Calculated properties

* orthorhombic TiPd₂Pt₃ (Cmmm): r2SCAN σ_abs/V for a small spherical nanoparticle in water at λ = 400–700 nm 8.6 μm²/μm³, σ_abs/V for a small spherical nanoparticle in water at λ = 700–1350 nm 3.6 μm²/μm³
* CaSi6N8 (Imm2): r2SCAN ρ 3.03 g/cm³
* cubic TiCoRhAl (F-43m): r2SCAN average Bader volume per Ti atom 9.1 Å³, average Bader volume per Co atom 15.3 Å³, average Bader volume per Rh atom 22.3 Å³, average Bader volume per Al atom 6.5 Å³
* orthorhombic CsPSeS₂ (Immm): r2SCAN+rVV10 formation enthalpy -0.79 eV/atom
* MgNiAu2 (P4/mmm): r2SCAN σ_abs/V for a small spherical nanoparticle in water at λ = 400–700 nm 15 μm²/μm³, σ_abs/V for a small spherical nanoparticle in water at λ = 700–1350 nm 4.4 μm²/μm³
* triclinic C₁₄H₁₆N₂O₆Zn (P-1): r2SCAN+rVV10 main component Vzz of the EFG tensor at N -7.58 ×10²¹ V/m², (Vxx − Vyy)/Vzz at the N site 0.26, N quadrupolar coupling constant CQ (absolute value) 3.75 MHz, maximum nitrogen nuclear quadrupole resonance (NQR) frequency 3.05 MHz, main component Vzz of the EFG tensor at Zn -4.41 ×10²¹ V/m², (Vxx − Vyy)/Vzz at the Zn site 0.46
* hexagonal Hf₄InGeC₂ (P-6m2): r2SCAN (remark: metallic, and in good metals electrons carry most of the heat) B/G 1.46, longitudinal wave speed cL 5.00 km s⁻¹, transverse acoustic velocity 2.99 km s⁻¹, average sound velocity 3.31 km s⁻¹, Debye temperature (ΘD) 385 K, κ_min 0.93 W/(m K)
* monoclinic Ba₃Pt₂Au₄ (C2/m): r2SCAN average volume per atom 27.5 Å³ per atom
* DyMgAg (P-62m): r2SCAN DOS at the Fermi level 0.75 per eV per atom
* tetragonal RbK₃H₄ (I4/mmm): r2SCAN n(Rb 4p) per atom summed over filled states 6.0, occupied Rb 4p band center relative to the valence band maximum -10.24 eV, n(K 3p) per atom summed over filled states 6.0, occupied K 3p band center relative to the valence band maximum -13.12 eV, n(H 1s) per atom summed over filled states 1.6, occupied H 1s band center relative to the valence band maximum -0.43 eV
* tetragonal BaAu₂Zn₂ (P4/nmm): r2SCAN B0 65 GPa
* Ti2CrAu (P4/mmm): r2SCAN Cr quadrupolar coupling constant CQ (absolute value) 15.9 MHz, maximum chromium nuclear quadrupole resonance (NQR) frequency 7.94 MHz